Calculated properties

| Formula | Space group | System | Functional | Remark | Result |
|---|---|---|---|---|---|
| Mg1 Ni4 Ti3 | R-3m, #166 | - | SevenNet-0 (machine-learned potential) | without LO-TO splitting | highest zone-center phonon 276 cm⁻¹ |
| O4 Ti1 Zr1 | C2/m, #12 | +3% [001] uniaxial strain | GGA-PBEsol | doubtful | electron effective mass 3.54 electron masses |
| Co4 Sc5 Si1 | P4/mmm, #123 | - | SevenNet-l3i5 (machine-learned potential) | without LO-TO splitting | highest zone-center phonon 295 cm⁻¹ |
| Ag2 Pd1 Sn1 | P21/m, #11 | +4.5% [010]/[100] shear strain | r²SCAN | - | density of states within about 0.2 eV of the Fermi level 0.332 states/eV per atom; energy relative to the unstrained cell 1.123 meV/atom; shear stress 0.477 GPa |